According to ωB97M-V//ωB97X-D3(BJ), the gas-phase dissociative ionization e⁻ + SiH3(OPh) → SiH3 + OPh⁺ + 2 e⁻ (remark: not checked against measurements) has a thermodynamic energy threshold E_thr at 0 K of 12.52 eV.

According to r²SCAN (VASP), Bi_P at the (111) CTB in cubic gallium phosphide (GaP) (F-43m, #216) (a rotation twin, charge 0) has a net atomic charge of Bi from Bader analysis, site nearest the fault plane of -0.4 e, a d_min(Bi–Ga) at the site closest to the fault plane of 2.605 Å, a distance of the Bi atom from its nominal position when occupying the site nearest the fault plane of 0.01 Å, a net atomic charge of Bi from Bader analysis, far from the fault of -0.4 e, a minimum Bi–Ga distance far from the fault plane of 2.602 Å and a Bi off-site displacement (far from the fault plane) of 0.01 Å.

At the LDA level, anatase TiO2 with 6 Sn for Ti in 8 formula units (one quasi-random cell, stress-free, space group C2/m, the ideal anatase cell's axes a ≤ b, single domain at 0 K and fixed strain) (remark: the same calculation in r2SCAN+rVV10 missed its lab check) shows a minimum principal static relative permittivity of 10.5, a middle eigenvalue of the static dielectric tensor of 13.7 and a maximum principal static relative permittivity of 14.7.

According to PBEsol, anatase TiO2:Mg (1 Mg replacing Ti, 1 O vacancy, 8-formula-unit cell) (lowest arrangement found, stress-free, space group Cm, the ideal anatase cell's axes a ≤ b) (remark: not checked against measurements; the anatase cell is probably only metastable) has a cell parameter a of 3.729 Å, a unit-cell edge length b of 3.878 Å, a lattice parameter c of 9.826 Å, a unit-cell volume per formula unit (V/Z) of 35.51 Å3 and a maximum lattice angle deviation from 90° of 1.6 degrees.

According to PBE0-D3(BJ), gaseous SiBr(NMe2)3 has a Si-Br bond distance, center to ligand of 2.273 Å, a Si-N bond distance, center to ligand of 1.701 Å, an IAO net atomic charge on the central silicon atom of 1.36 e and a net Bader charge on the Si center of 3.06 e.

At the HSE06-D3(BJ)//r²SCAN+rVV10 level, Mo(CO)6 adsorbed on a full inhibitor layer of trichloro(propyl)silane (bound by Si(nPr)Cl3 + H* → SiC3H7Cl2* + HCl; 2.6 per nm²), less one molecule per cell, on a-Si3N4 with 4.3 NH2/nm² and 4.3 NH/nm² (1.16 nm² cell) (remark: not checked against measurements; one patch of a glass that a learned potential made; the slab has a lower form) shows a molecular ΔE_ads (negative for binding) of -0.58 eV.

According to RPBE ΔSCF on r²SCAN+rVV10 geometries, a surface Ru atom (bonded to 6 Al and 4 Ru, and to I of the adsorbate; level with the adsorbate-free surface's top heavy atom; one of 6 alike) beside reacted TiI4 (split into I3Ti (on Al and Ru) and I (on Al and Ru)) on bare RuAl(110) surface (coverage 1.00 per nm²) (remark: its lab check passed, but had no case like this; other products may be lower) has a binding energy offset of the ruthenium 3d5/2 photoemission peak from the substrate's own peak of -0.12 eV.

At the PBE0-D3(BJ) level, the gas-phase reaction Zn(NH2)(NMe2) → Zn(NH2) + NMe2 (remark: not checked against measurements) shows a reaction enthalpy for bond cleavage at 298 K of 273.5 kJ/mol and a reaction entropy at a temperature of 298 K and a pressure of 1 bar of 170 J/(mol K).